According to r²SCAN, orthorhombic CaFe2O4 (Cmcm) has a mean-field critical temperature of 539 K, a Curie-Weiss temperature θCW of -506 K, an energy span of the magnon dispersion of 62 meV, a spin-wave velocity vsw (maximum) of 21 km/s and a lowest magnon propagation speed of 5.4 km/s. In the lab, CaFe2O4 (Pnma) shows a Curie-Weiss temperature of -580 K. At the r2SCAN with HSE06 band edges level, a Gd dopant on an Ag site in monoclinic AgGeSbO5 (C2/c) (defect formation energy minimized over growth conditions) (remark: further charges may be stable) shows a formation energy at the VBM for charge state +2 of -2.10 eV. According to r²SCAN, Sr2PtGa3 (P63/mmc) has an EFG Vzz (Pt) of -4.00 ×10²¹ V/m² and a (Vxx − Vyy)/Vzz at the Pt site of 0.00. At the r²SCAN level, orthorhombic Y2RhIrGa (Imm2) shows an EFG Vzz (Ir) of -34.6 ×10²¹ V/m² and a (Vxx − Vyy)/Vzz at the Ir site of 0.87. According to r2SCAN + SOC, triclinic Cs4MnAs2S8 (P-1) has a local orbital moment on Mn with [1 0.62 0.19] as the spin quantisation axis of 0.005 μ_B and a local orbital moment on Mn with [0.43 −0.37 1] as the spin quantisation axis of 0.005 μ_B. At the r2SCAN with HSE06 band edges level, a Co dopant on a Te site in hexagonal Bi3(TeO6)(BO3) (P6_3) (defect formation energy minimized over growth conditions) (remark: further charges may be stable) shows a formation energy at the VBM for charge state -3 of 7.37 eV and a formation energy at the VBM for charge state -4 of 10.64 eV. At the r²SCAN level, orthorhombic Pd5AuGa6 (Cmmm) shows an EFG Vzz (Au) of 2.29 ×10²¹ V/m², a (Vxx − Vyy)/Vzz at the Au site of 0.39, a magnitude of the Au quadrupole coupling constant of 30.2 MHz and a maximum gold nuclear quadrupole resonance (NQR) frequency of 15.5 MHz. At the HSE06 level, Ba2RhHfO6 (Fm-3m) shows a largest sphere-integrated Rh moment magnitude of 0.63 μ_B.